Task: estimate the r2SCAN+D3(BJ) result for RuWO4 (I41md) (remark: doubtful: the cell and its end members may not have kept one structure).
Answer: ΔE_mix vs. P42/mnm RuO2 and P42/mnm WO2 -173.0 meV atom⁻¹